Calculated properties

At the PBEsol level, tetragonal BaO2 ([001]–[110] shear strain: +1.5%) shows a strain energy of 0.350 meV per atom and a shear component of the stress tensor of 0.472 GPa.
According to PBEsol, tetragonal AgMgRbTe2 (I-4m2, tetragonal) (-0.5% uniaxial deformation along [001]) has a strain energy of 0.074 meV per atom and a uniaxial stress σ (positive in tension) of -0.155 GPa.
According to PBEsol, AlBNP (Pmc21) (+3% biaxial strain in the (100) plane) has a strain energy of 23.07 meV per atom and an average in-plane stress (tensile positive) of 10.40 GPa.
At the PBEsol level, Ti3Si4C7 (R3m) (-2% biaxial strain in the (10-10) plane) shows a strain energy of 12.22 meV per atom and an average in-plane stress (tensile positive) of -8.777 GPa.